DFT results

Q: What does r2SCAN meta-GGA give for an O atom (bonded to 2 In and 1 Ga; 3.20 Å from the defect) at interstitial H (charge -1; as H on metal; nearest metals In at 1.8 Å, Ga at 2.7 Å, Zn at 2.9 Å, Ga at 2.9 Å and In at 2.9 Å) in melt-quenched amorphous InGaZnO₄ (quench rate 3 K/ps) (remark: not checked against measurements; a learned potential made the glass; usually not the lowest form at this charge; includes a lasting rearrangement of the glass; without the cell's charged background, about 0.2 eV higher per unit of positive charge; with the core hole its sign may differ)?
A: The initial-state O 1s binding energy relative to the average for oxygen in the defect-free film is -0.09 eV and the initial-state O 1s core-level binding energy shift relative to the same atom in the defect-free structure is 0.09 eV.

Q: What does HSE06 ΔSCF on r²SCAN+rVV10 geometries give for a Hf atom (in C9H17HfN2; bonded to 2 N and 5 C, and to 2 O of the surface) of the adsorbed product of the step O-H* + HfCp(NMe2)3 → O-Hf(C5H5)(NMe2)2* + HNMe2 on hydroxylated monoclinic HfO2(-111), with 2.3 terminal OH and 2.3 bridging OH per nm² (coverage 0.76 per nm²) (remark: its lab check passed, but had no case like this; its calibration, in a metal, may not carry over; the product may have lower forms; less sure for a transition metal in a compound)?
A: The binding energy E_b of the hafnium 4f7/2 level with respect to the vacuum level of the surface without adsorbates (calibrated to one measured line) is 21.01 eV.

Task: estimate the TASK on r²SCAN geometries result for InGaZnO4 (R3m) with W on 11.1% of the Ga sites (1.4×10²¹ cm⁻³) (crystal with Ga and Zn in separate layers, periodic array of neutral dopants, at the undoped r2SCAN lattice, site symmetry m, no spin-orbit coupling) (remark: not checked against measurements; another form is close in energy, and other methods may prefer it; one dopant per cell can't show mixed charge states).
Answer: n/N_D 1

Q: What does PBEsol on r²SCAN+rVV10 geometries give for Mg in place of Al paired with O in place of N at the 180° domain wall on (21-30) in wurtzite AlN (an IDB* with a kink every 2½ cells, whose step moves those kinks, charge 0, defect at (0.333, 0.667, 0) and (0.333, 0.667, -0.5) of the non-polar parent's cell, one defect per 82 Å² of wall) (remark: not checked against measurements)?
A: The defect–domain-wall binding energy (positive = attractive) is 0.089 eV and the absolute energy difference between the two domains is 0.477 eV.